Calculations on a Se atom (bonded to 2 H, and to Hf of the surface) of intact adsorbed H2Se on hydroxylated monoclinic HfO2(-111) surface (2.3 terminal OH/nm², 2.3 bridging OH/nm²) (coverage = 0.76/nm2) with HSE06 ΔSCF on r2SCAN+rVV10 geometries (remark: its lab check passed, but had no case like this; its calibration, in a metal, may not carry over; at best metastable, as a reacted form is lower) yield a binding energy E_b of the selenium 3d5/2 level with respect to the vacuum level of the surface without adsorbates (calibrated to one measured line) of 61.62 eV.